With PBEsol + Landauer transport, we obtain for the Σ3 [1-10] (55-1)/(117) asymmetric tilt boundary in fcc aluminum (remark: the same calculation in r2SCAN missed its lab check) a RA of 0.222 fΩ m², a mean electron reflection probability for incidence from the (55-1) grain of 23.2 %, a mean electron reflection probability for incidence from the (117) grain of 26.6 % and an area-normalized Landauer conductance of 1.120 ×10¹⁵ S/m².

With RPBE//rev-vdW-DF2, we obtain for CH3CH2CH3(ads) on CoSi(100) with Co/Si termination (remark: the same calculation in rev-vdW-DF2 missed its lab check) an adsorbate binding energy (negative = attractive) of 0.13 eV and a formation energy with CH4(g) and H2(g) as reference states of 1.73 eV.

Calculations on initially bare Mo(110), after adsorbing 1.2 H per nm² (0.84 nm² cell) with r2SCAN+rVV10 (remark: from a provisional projection) yield a baseline mean ICOHP per surviving Mo–Mo back bond, prior to modification, surface Mo that goes on to bond 1 added H of -2.27 eV and a bond-averaged ICOHP for intact back bonds from surface Mo with 1 added H to neighboring Mo, after modification of -2.16 eV.

Calculations on the Cl_O defect in a-In-Ga-Zn-O with a cation ratio of In:Ga:Zn = 2:1:1 (site: O, original bonds: O–Ga 1.83 Å, O–Ga 1.84 Å, O–Zn 2.03 Å) with DFT-HSE06 (remark: a learned potential made the glass; not checked against measurements; one site in one model) yield a (-/+) charge transition level below the CBM of -0.83 eV.